First-principles data

Formula	Symmetry	System	Theory	Remark	Result
orthorhombic lithium metagermanate	Cmc2₁	-	PBE+D3	doubtful: it includes the strain energy of another functional's geometry	formation energy -2.0 eV per atom
RhAuPb4	I422	+0.8% uniaxial strain along [110]	PBE	-	volume 25 Å³ per atom
monoclinic Ge₂BiSbTe₅	Cm	+0.8% (001) biaxial strain	PBE	doubtful	computed band gap 0.0 eV
trigonal HfZrS₄	P-3m1	+4.5% (0001) biaxial strain	SevenNet-l3i5+D3(BJ) (machine-learned potential)	-	volume 23 Å³ per atom